Calculated properties

Q: What does r²SCAN give for a recoiling Mo atom in MoS2 (2H polytype, bonded to 6 S, 150-atom cell at 0 K, at r2SCAN+rVV10's lattice, kicked about 3° off the line of one of its bonds, towards that neighbour, 3° from pointing at a bonded neighbour, 130° from the c axis, on a line that passes 0.1 Å from the S atom 2.4 Å ahead, one trajectory after a recoil of 17.2 eV) (remark: not checked against measurements)?
A: The trajectory's peak potential energy above that of the defect-free crystal is 14.80 eV.

Task: estimate the RPBE on r²SCAN geometries result for a recoil event initiated on the silicon sublattice of Si (silicon) (Fd-3m) (single 11.9 eV recoil event, 4 Si nearest neighbours, 144-atom supercell at 0 K, initial velocity ~3° from [-2-1-1] and 59° from the vector to one of those neighbours, aimed to miss the Si atom 4.4 Å ahead by 0.8 Å) (remark: not checked against measurements).
Answer: trajectory's peak potential energy above that of the defect-free crystal 9.67 eV

Q: What does HSE06 on r²SCAN geometries give for a recoil event initiated on the nitrogen sublattice of Si3N4 (silicon nitride) (prototype: β-Si3N4, PKA site: on 3-fold axis, CN = 3 (Si), cell: 182 atoms, T = 0 K, PKA direction: [0.03 -0.27 0.24 1], angle to PKA→bonded neighbor vector: 41°, impact parameter b = 0.9 Å for N 2.7 Å ahead, E_PKA = 17.2 eV, one trajectory) (remark: not checked against measurements)?
A: The trajectory's peak potential energy above that of the defect-free crystal is 14.78 eV.

Q: What does r²SCAN molecular dynamics give for a recoil event initiated on the aluminum sublattice of Al2O3 (aluminum oxide) (corundum-type, 6-fold O coordination, 190-atom cell, T = 0 K, single 88.7 eV recoil event along [1 -0.1 -0.9 0.02], 42° from the vector to a bonded neighbor, aimed to pass 0.5 Å from the Al atom 2.8 Å ahead)?
A: The E_pot(t = 3.13 fs) − E_pot(perfect crystal) is 8.56 eV, the E_pot(t = 4.98 fs) − E_pot(perfect crystal) is 19.67 eV, the E_pot(t = 7.49 fs) − E_pot(perfect crystal) is 33.53 eV, the E_pot(t = 11.15 fs) − E_pot(perfect crystal) is 39.11 eV, the E_pot(t = 16.17 fs) − E_pot(perfect crystal) is 26.57 eV and the E_pot(t = 24.49 fs) − E_pot(perfect crystal) is 44.08 eV.

Task: estimate the r²SCAN molecular dynamics result for a recoil event initiated on the oxygen sublattice of HfO2 (hafnia) (monoclinic baddeleyite structure, axes a < b < c, β = 99°, bonded to 4 Hf, 192-atom cell at 0 K, kicked along [-1 0.34 0.28], 20° from pointing at a bonded neighbour, on a line that passes 0.7 Å from the Hf atom 2.0 Å ahead, one trajectory after a recoil of 29.7 eV) (remark: the pseudopotentials are a few % off in the closest collision).
Answer: E_pot(t = 311.86 fs) − E_pot(perfect crystal) 14.13 eV, E_pot(t = 469.35 fs) − E_pot(perfect crystal) 11.41 eV and E_pot(t = 701.85 fs) − E_pot(perfect crystal) 8.90 eV

Task: estimate the r²SCAN result for a recoil event initiated on the sulfur sublattice of WS2 (tungsten disulphide) (2H polytype, bonded to 3 W, 150-atom cell at 0 K, at r2SCAN+rVV10's lattice, kicked about 3° off the line of one of its bonds, away from that neighbour, 98° from pointing at a bonded neighbour, 133° from the c axis, on a line that passes 0.3 Å from the S atom 4.8 Å ahead, one trajectory after a recoil of 9.95 eV) (remark: not checked against measurements).
Answer: trajectory's peak potential energy above that of the defect-free crystal 9.27 eV

Q: What does PBEsol on r²SCAN geometries give for a recoil event initiated on the silicon sublattice of SiO2 (silicon dioxide) (α-quartz prototype, PKA CN = 4 (O), N = 180 atoms, T = 0 K, v0 along [-0.76 1 -0.24 0.7], 9° to a PKA→neighbor bond, impact parameter b = 0.2 Å for O 1.6 Å downrange, E_PKA = 29.7 eV, single run) (remark: not checked against measurements)?
A: The trajectory's peak potential energy above that of the defect-free crystal is 20.00 eV.

Q: What does RPBE on r²SCAN geometries give for a recoil event initiated on the germanium sublattice of SiGe (F-43m) (144-atom simulation box at 0 K, individual trajectory at recoil energy 24.8 eV, 4 bonded Si neighbours, impulse along [0.75 0.4 1] at 54° to the direction towards one of them, Ge atom 3.7 Å forward along the recoil axis and 1.3 Å off it) (remark: not checked against measurements)?
A: The trajectory's peak potential energy above that of the defect-free crystal is 16.84 eV.

Q: What does r²SCAN give for a recoil event initiated on the arsenic sublattice of GaAs (gallium(III) arsenide) (F-43m) (single 10.9 eV recoil event, 4 Ga nearest neighbours, 144-atom supercell at 0 K, initial velocity ~3° from [-1-1-1] and 3° from the vector to one of those neighbours, aimed to miss the Ga atom 2.5 Å ahead by 0.1 Å) (remark: not checked against measurements)?
A: The trajectory's peak potential energy above that of the defect-free crystal is 8.94 eV.

Task: estimate the PBEsol on r²SCAN geometries result for a recoil event initiated on the carbon sublattice of SiC (silicon carbide) (F-43m) (single 20.6 eV recoil event, 4 Si nearest neighbours, 184-atom supercell at 0 K, initial velocity ~3° from [111] and 68° from the vector to one of those neighbours, aimed to miss the Si atom 3.2 Å ahead by 1.6 Å) (remark: not checked against measurements).
Answer: trajectory's peak potential energy above that of the defect-free crystal 15.78 eV

Q: What does HSE06 on r²SCAN geometries give for a recoil event initiated on the oxygen sublattice of MgO (magnesia) (Fm-3m) (E_PKA = 20.6 eV, one run, T = 0 K, 184 atoms, CN = 6 (Mg), initial velocity ≈3° off [110] and 44° off the PKA→bonded neighbor vector, impact parameter b = 0.2 Å to O 3.0 Å ahead) (remark: not checked against measurements)?
A: The trajectory's peak potential energy above that of the defect-free crystal is 16.06 eV.

Q: What does r²SCAN molecular dynamics give for a recoil event initiated on the carbon sublattice of C (carbon) (Fd-3m) (single 32.6 eV recoil event, 4 C nearest neighbours, 184-atom supercell at 0 K, initial velocity ~3° from [100] and 52° from the vector to one of those neighbours, aimed to miss the C atom 3.5 Å ahead by 0.2 Å)?
A: The E_pot(t = 2.46 fs) − E_pot(perfect crystal) is 5.99 eV, the E_pot(t = 3.47 fs) − E_pot(perfect crystal) is 9.76 eV, the E_pot(t = 5.11 fs) − E_pot(perfect crystal) is 14.42 eV, the E_pot(t = 7.64 fs) − E_pot(perfect crystal) is 17.93 eV, the E_pot(t = 10.6 fs) − E_pot(perfect crystal) is 22.40 eV and the E_pot(t = 16.59 fs) − E_pot(perfect crystal) is 27.78 eV.